| Crystal | Space group | Case | Method | Remark | Result | observed |
|---|---|---|---|---|---|---|
| Cd2TaN3 | C2/m | - | DFT-PBEsol | - | a 5.607 Å; unit-cell parameter b 9.750 Å; c 5.765 Å; calculated density 9.998 g/cm3; mean nearest-neighbor separation 2.173 Å; conventional unit cell angle β 109.3 degrees | - |
| NaRaAgAs2 | F222 | - | DFT-PBEsol | - | atomic volume 24.7 Å³/atom | - |
| Nb$_{3}$WC$_{4}$ | R-3m | tantalum substitutional on tungsten, 1/4 substitution | r²SCAN+SOC | - | DOS within ~0.4 eV of E$_{F}$ 0.357 states/eV per atom | - |
| BaGe$_{7}$P$_{12}$ | R-3 | arsenic substitutional on phosphorus (site 1 of 2), 1/24 substitution | DFT-r2SCAN | - | a 12.76 Å; c 9.349 Å; mean dopant–neighbour distance over the 3 closest atoms 2.399 Å; relative change in volume per atom 0.496 % | - |
| MoAl$_{4}$ | Cm | magnesium substitutional on molybdenum (10-fold site), 1/6 substitution | DFT-PBEsol | - | DOS within ~0.4 eV of E$_{F}$ 0.314 states/eV per atom | - |
| CaThBr$_{6}$ | Pmma | 2D slab, 2 monolayers | r²SCAN+D3(BJ) | doubtful: the cell may not be fully relaxed | mean nearest-neighbor separation 2.973 Å; thickness between the outermost atoms 22.18 Å; average interlayer spacing 12.15 Å | - |
| MoSi$_{2}$C$_{3}$ | P6$_{3}$mc | neutral silicon antisite on the molybdenum site, 48-site supercell | DFT-HSE06 | - | DOS within ~0.4 eV of E$_{F}$ 0.215 states/eV per atom | - |
| TiTa2V3C3 | P3m1 | - | DFT-PBEsol | - | DOS within ~0.4 eV of E$_{F}$ 0.656 states/eV per atom | - |
| CaSiN2 | I-42d | - | DD-r²SCANH | - | calculated largest eigenvalue gap in the neighborhood of the Fermi level 6.214 eV; calculated electronic gap between occupied and empty levels 6.214 eV | CaSiN2 (orthorhombic, Pbca): optical gap = 4.16 eV (powder, diffuse reflection spectrum) |
| Gd$_{2}$Te$_{3}$ | Pnma | - | DFT-r2SCAN | - | atomic volume 31.3 Å³/atom | - |
| ordered ZrSe$_{0.5}$S$_{0.5}$ | Pc | - | RPA@r²SCAN | - | heat of formation -1.69 eV/atom | - |
| InSbS$_{3}$ | C2/m | 2D slab, 2 monolayers | r²SCAN+D3(BJ) | - | effective mass of electrons 0.48 mₑ | - |
| GaVO$_{4}$ | Pnc2 | silicon substitutional on gallium, 12.5% Si doping | DFT-r2SCAN | - | a 4.746 Å; unit-cell parameter b 4.396 Å; c 5.515 Å; mean dopant–neighbour distance over the 6 closest atoms 1.816 Å; relative change in volume per atom -1.722 % | - |
| Ni$_{7}$Cu$_{3}$ | C2/m | - | EAM (force field) | - | softest optical mode frequency at q = 0 (negative if unstable) 110.9 1/cm | - |
| Sc$_{3}$NiAu$_{2}$ | P4/mmm | copper substitutional on gold, 1/8 substitution | DFT-r2SCAN | - | ΔE$_{sub}$ 1.13 eV | - |
| In$_{4}$Sn$_{4}$Bi$_{3}$Sb | P-43m | - | DFT-PBEsol | - | max. Γ phonon freq. (computed cell) 108.1 1/cm; excess enthalpy over a mechanical mixture of F-43m InSnBi and F-43m InSnSb -0.628 meV per atom | - |
| cubic perovskite SrSiO$_{3}$ | - | tin substitutional on silicon, 1/8 substitution | DFT-r2SCAN | - | a 3.711 Å; mean dopant–neighbour distance over the 6 closest atoms 2.000 Å; relative change in volume per atom 4.437 % | - |
| Ag$_{2}$InBS$_{4}$ (100) | I-4 | film thickness 8.3 Å | DFT-PBEsol | - | valence band maximum below the vacuum level 5.58 eV | - |
| Ta2SnO6 | C2/c | - | DFT-HSE06 | - | calculated largest eigenvalue gap in the neighborhood of the Fermi level 3.077 eV; calculated electronic gap between occupied and empty levels 3.077 eV | - |
| Gd$_{2}$Nb$_{2}$PO$_{7}$ | P1 | large pair separation | DFT-PBEsol | - | a 6.908 Å; unit-cell parameter b 7.055 Å; c 7.290 Å; minimum distance between the two phosphorus atoms 2.744 Å | - |
| Ba2CdAsBi | Cmc21 | (110) surface, 9.1 Å film | r²SCAN+D3(BJ)-ATM+SOC | doubtful: it includes the strain energy of another functional's geometry | surface energy per unit area 0.73 J/m2 | - |
| In$_{4}$GaAs$_{2}$N$_{3}$ | C2/m | - | PET-MAD-S 1.6 (machine-learned potential) | - | Voigt–Reuss–Hill shear modulus 41.38 GPa; Hill-averaged Young's modulus 107.3 GPa; max. Γ phonon freq. (computed cell) 600.7 1/cm; Poisson's ratio ν$_{H}$ in the Hill approximation 0.297; longitudinal acoustic velocity (polycrystalline average) 4.451 km/s; aggregate shear-wave velocity V$_{S}$ 2.393 km/s | - |
| Hf$_{2}$MnIn (110) | P4/mmm | film thickness 6.6 Å | v2-sregTM | - | DOS within ~0.2 eV of E$_{F}$ 0.820 states/eV per atom | - |
| BaAg2Te2 | Pnma | (010) surface, 4.6 Å film | HISS | - | calculated E$_{g}$^dir 2.462 eV | - |
| Ag1 O3 Se1 | P2₁/m | - | r²SCAN+D3(BJ) | - | a 3.566 Å; unit-cell parameter b 5.347 Å; c 7.366 Å; calculated density 5.593 g/cm3; mean nearest-neighbor separation 1.800 Å; conventional unit cell angle β 96.91 degrees | - |
| Fe2Ir9Rh | P4/mmm | neutral Rh vacancy, 48-atom cell | DFT-r2SCAN | doubtful | net spin magnetic moment per cell 26.98 μB | - |
| A15 Nb$_{3}$Ge | Pm-3n | tin substitutional on niobium, 1/24 substitution | DFT-r2SCAN | - | a 5.164 Å; mean dopant–neighbour distance over the 14 closest atoms 3.068 Å; relative change in volume per atom 0.988 % | - |
| ordered Sc$_{2}$CS$_{0.5}$Se$_{0.5}$ | P-6m2 | - | r²SCAN+SOC | - | DOS within ~0.2 eV of E$_{F}$ 0.052 states/eV per atom | - |
| SnSi2Ge3C2 | Pmm2 | - | DFT-PBEsol | doubtful: the cell and its end members may not have kept one structure | excess enthalpy over a mechanical mixture of Pmm2 SnSi$_{5}$C$_{2}$ and Pmm2 SnGe$_{5}$C$_{2}$ 14.12 meV per atom | - |
| TaNb2Mo3 | Cmmm | (010) surface, 9.2 Å film | BLYP | - | DOS within ~0.2 eV of E$_{F}$ 0.862 states/eV per atom | - |
| Mo$_{2}$Ru$_{3}$Co$_{3}$ | P-6m2 | manganese substitutional on molybdenum (site 2 of 2), 1/6 substitution | DFT-r2SCAN | - | ΔE$_{sub}$ 1.10 eV | - |
| HgZn2S2Se | R3m | neutral Zn-on-Hg antisite, 24-atom cell, from the pure elements | DFT-r2SCAN | - | defect formation enthalpy ΔH$_{f}$ -1.50 eV | - |